Computed values

optB88-vdW//r2SCAN+rVV10 run on amorphous SiO2 with 4.1 OH per 100 Å² of surface, reaction O-[C4H12NSi]* + HfCp2Me2 → O-Hf(C5H5)2Me* + [C4H12NSi]Me (HfCp2Me2 = bis(cyclopentadienyl)dimethylhafnium) at a full inhibitor layer of bis(dimethylamino)dimethylsilane (bound by SiMe2(NMe2)2 + H* → SiC4H12N* + C2H7N; 2.1 per nm²), simulation cell cross-section 1.45 nm² (remark: not checked against measurements; a higher saddle may lie on the way; from a constrained structure, not a true saddle; one patch of a glass that a learned potential made; the slab has a lower form) finished: energy of the transition state with respect to the separated reactants = 1.75 eV, E_a from the adsorbed state = 2.89 eV
optB88-vdW//r2SCAN+rVV10 run on bare (110) face of tungsten, reaction HfCp(NMe2)3 → C11H22HfN3* + H* (by C-H scission; HfCp(NMe2)3 = (cyclopentadienyl)tris(dimethylamido)hafnium) at a full inhibitor layer of CF3COOH (bound by CF3COOH → C2OF3* + O* + ½ H2; 3.4 per nm²), simulation cell cross-section 1.48 nm² (remark: not checked against measurements) finished: energy of the transition state with respect to the separated reactants = -1.56 eV, inhibitor-induced shift in transition-state energy (inhibited minus uninhibited surface, each at its best site) = 0.96 eV
optB88-vdW//r2SCAN+rVV10 run on Cu2O(100) with a bridging OH density of 5.6 nm⁻², as a model of the native oxide on Cu, reaction Ru(tmm)(CO)3 → Ru(tmm)(CO)2* + CO (Ru(tmm)(CO)3 = tricarbonyl(trimethylenemethane)ruthenium) at a full inhibitor layer of acetic acid (bound by AcOH + OH* → C2H3O2* + H2O; 5.6 per nm²), simulation cell cross-section 1.43 nm² (remark: not checked against measurements; a surface atom is drawn up, over an unknown barrier; from a constrained structure, not a true saddle; its electronic state is in doubt) finished: energy of the transition state with respect to the separated reactants = 3.71 eV, E_a from the adsorbed state = 4.28 eV, inhibitor-induced shift in transition-state energy (inhibited minus uninhibited surface, each at its best site) = 3.05 eV
optB88-vdW//r2SCAN+rVV10 run on amorphous Al2O3 with 7.2 OH per 100 Å² of surface, reaction [C6H6N]* + Ru(EtCp)2 → EtCp* + [C6H6N]Ru(EtCp) (Ru(EtCp)2 = bis(ethylcyclopentadienyl)ruthenium) at a full inhibitor layer of aniline (bound by aniline + OH* → C6H6N* + H2O; 4.5 per nm²), simulation cell cross-section 1.11 nm² (remark: not checked against measurements; a surface atom is drawn up, over an unknown barrier; an inhibitor lifts off the surface, over an unknown barrier; from a constrained structure, not a true saddle; one patch of a glass that a learned potential made; the slab has a lower form) finished: energy of the transition state with respect to the separated reactants = 4.89 eV, E_a from the adsorbed state = 5.77 eV